[HISS] defect complex of an oxygen vacancy and an added nitrogen atom near the a-Al2O3/a-InGaZn4O7 heterointerface, 1.0 Å into the amorphous InGaZn4O7 from interface 1 (remark: one site in one model; a metastable level in HSE06; includes a wider rearrangement of the stack; the same calculation in HSE06 missed its lab check): (+2/+1) charge transition level above the VBM of amorphous InGaZn4O7 = 2.05 eV, (+1/0) charge transition level above the VBM of amorphous InGaZn4O7 = 1.66 eV
[TASK] complex of an O vacancy and 2 substitutional La (replacing 2 neighboring Hf) close to the amorphous HfO2/amorphous InGaZn4O7 interface, 0.2 Å into the amorphous HfO2 from interface 1 (remark: one site in one model; the same calculation in HSE06 missed its lab check): (+2/0) charge transition level above the VBM of amorphous InGaZn4O7 = 0.84 eV